First-principles data

Sc2MnRu3Si4 (C222) by PBEsol (remark: doubtful: it relaxed to a cell whose proportions differ from the given one's by over 8%) → enthalpy of mixing ΔH_mix from the I4/mmm end members ScMn2Si2 and ScRu2Si2 31.49 meV per atom, ν (Hill average) 0.328, longitudinal sound velocity vl (polycrystalline) 6.413 km s⁻¹, aggregate shear-wave velocity VS 3.241 km s⁻¹, Debye temperature from elastic constants 436.4 K